DFT results

TlK2AsF6 (No. 146) by r²SCAN => static dielectric constant 19.6
GaIn2La3 (No. 164) by optB88-vdW (remark: doubtful: it includes the strain energy of another functional's geometry) => formation energy -0.54 eV/atom
PdPtRu2 (No. 123), constrained to the Fe2PtPd lattice by PBEsol+DMFT => largest lasting moment of a d shell in the paramagnet 0.270 μB, largest instantaneous moment of a d shell 1.617 μB, mass enhancement of the quasiparticles 1.237
Mo2SSe2Te (No. 6), +2% biaxial strain parallel to (001) by rVV10 (remark: without LO-TO splitting) => highest zone-center phonon frequency 365 cm-1
Sn3CaSe4 (No. 221) by GGA-PBEsol => volume 26.1 Å³/atom
Ba2CdBi2 (Cmc21) by PET-OMat-S (machine-learned potential) (remark: without LO-TO splitting) => highest zone-center phonon frequency 107 cm-1
AuPd2Pt (No. 123) by r²SCAN => phonon-limited resistivity at 300 K 7.3 μΩ cm
ZrHf3C2S2 (No. 156) by r²SCAN => density of states within about 0.2 eV of the Fermi level 0.188 states/eV per atom
SrGe4Se2S3 (No. 71) by r²SCAN (remark: without LO-TO splitting) => highest zone-center phonon frequency 303 cm-1
Zn4SSeTe2 (No. 121) by r²SCAN => formation energy -0.70 eV/atom
SrYAu2Zn2 (P-3m1) by HSE (remark: doubtful: it includes the strain energy of another functional's geometry) => formation energy -0.64 eV/atom
Zr3HfS8 (No. 6) by HSE06+D3(BJ) => formation energy -1.86 eV/atom
L12 Co3Ta, -0.75% biaxial strain parallel to (001) by HSE => calculated band gap 0.00 eV
AgZnPO4 (silver zinc phosphate) (No. 82), +1.6% (001) biaxial strain, out-of-plane dimension fixed by r2SCAN+D3(BJ) => energy relative to the unstrained cell 3.921 meV/atom, mean in-plane stress, positive in tension 2.714 GPa
MgZnGa6 (P4/mmm) by WC => density of states within about 0.2 eV of the Fermi level 0.346 states/eV per atom
Ba2GaAl (R3m), +3% biaxial strain in the (0001) plane by DFT-LDA => density of states within about 0.2 eV of the Fermi level 0.775 states/eV per atom, energy relative to the unstrained cell 14.12 meV/atom, mean in-plane stress, positive in tension 1.856 GPa
Pt5LaP (No. 123) by HISS+SOC => density of states within about 0.2 eV of the Fermi level 0.302 states/eV per atom
HfCaN2 (No. 122) by r²SCAN (remark: doubtful: two programs disagree under PBEsol) => birefringence (extraordinary less ordinary index) 0.056
HfSn2SiO8 (No. 44) by GGA-PBEsol => lowest optical phonon at the zone centre (negative if imaginary) 61.55 cm⁻¹, mean electronic relative permittivity 4.490, mean lattice thermal conductivity at 300 K 12.20 W/(m K), mean lattice thermal conductivity at 300 K with a single isotope of each element 12.38 W/(m K), long-wavelength refractive index (mean over directions) 2.119
InSe (indium(II) selenide) (No. 12) by DD-PBE0 => calculated band gap 1.40 eV; vs lab value: InSe (hexagonal): band gap 1.32 eV (30 K)
Ni2Co2RhNb (No. 44) by MS1 => net magnetic moment 0.73 μB/atom
SnPd2Au (No. 119), constrained to the AuAg2Sn lattice by r²SCAN => resistivity times mean free path, ρλ (in the basal plane) 9.099 10⁻¹⁶ Ω m², resistivity times mean free path, ρλ (along c) 9.445 10⁻¹⁶ Ω m²
TiZrB4 (No. 71) by GGA-PBEsol => volume 9.3 Å³/atom
NbLaCaBaO6 (No. 82) by BEEF-vdW (remark: doubtful) => mean electron effective mass 1.76 m_e